Ca2Zn3Sn6 in Cmcm, element: Sn | r²SCAN, calibrated | ¹¹⁹Sn isomer shift: 2.15 mm/s